ScRuNiIn [F-43m]
functional: DFT-LDA
density of states within about 0.2 eV of the Fermi level: 0.334 states/eV per atom
mean Fermi velocity: 3.797 10⁵ m/s

TiV2Ru [F-43m], at 9 GPa
functional: N12
lowest optical phonon at the zone centre (negative if imaginary): 236.2 cm⁻¹

Rb2LuScS4 [P-3m1]
functional: optB88-vdW
formation energy: -2.12 eV/atom

SrPbBr$_3$Cl [Pmm2]
functional: r2SCAN+rVV10
volume: 31.8 Å³/atom